Simulation summary

| formula | space group | theory | result |
|---|---|---|---|
| KLi3Ca4Cl12 | Im-3, #204 | r2SCAN+rVV10 | field gradient Vzz (K) 0.00 ×10²¹ V/m²; field gradient Vzz (Li) 0.21 ×10²¹ V/m²; field gradient's asymmetry (Li) 0.11; quadrupole coupling size (Li) 0.201 MHz; highest NQR line (Li) 0.101 MHz; field gradient Vzz (Ca) 0.33 ×10²¹ V/m² |
| LaGe | Cmcm | r2SCAN meta-GGA | field gradient Vzz (Ge) -11.1 ×10²¹ V/m²; field gradient's asymmetry (Ge) 0.45; quadrupole coupling size (Ge) 52.6 MHz; highest NQR line (Ge) 8.63 MHz |